Simulation summary

- Si-terminated TaSi2(10-12) with one Ta atom 4.2 Å below the surface replaced by In: BEEF-vdW on rescaled rev-vdW-DF2 geometries (remark: the same calculation in rev-vdW-DF2 missed its lab check on pure metals) substitutional impurity formation energy (μ_In set by gaseous InH3 minus 3/2 H2, μ_Ta by bulk solid Ta) 2.62 eV
- zinc monoxide (ZnO), N-on-O substitution adjacent to a Zn-site vacancy (N_O–V_Zn), charge 0, spin 1/2, about C1 symmetry, nucleus: Zn with 4 O at 1.94 to 2.06 Å, 2.89 Å from the atom with the most spin: HSE06 (remark: this charge is never the stable one; the isotropic part lacks core polarization) smallest-magnitude principal value of the ⁶⁷Zn hyperfine tensor -0.18 MHz, ⁶⁷Zn HFC tensor eigenvalue of intermediate magnitude -0.46 MHz, ⁶⁷Zn principal hyperfine coupling constant (largest in magnitude) 1.85 MHz
- underdense amorphous InGaZnO4 of density 4.75 g/cm³, Ga atom (bonded to 4 O; 2.78 Å from the defect) at an O vacancy holding two H (charge +2; as one H on metal and a hydroxyl; the missing O was bonded to 1 Ga and 2 Zn; nearest metals Ga at 1.8 Å, Zn at 2.5 Å, Zn at 2.8 Å, In at 3.1 Å and Ga at 3.7 Å): HSE06 on r²SCAN geometries (remark: such values missed their lab check; a learned potential made the glass; the sign means little, as η is near 1) ⁷¹Ga C_Q -15.5 MHz
- the reaction AlH2(CH3)* → AlH(CH3)* + H* on Al-terminated γ-TiAl(110): r²SCAN+rVV10//rev-vdW-DF2 (remark: this method puts whole depositions too far uphill; the slab's lower magnetic state isn't used) energy change of the surface reaction, each species adsorbed on its own -0.47 eV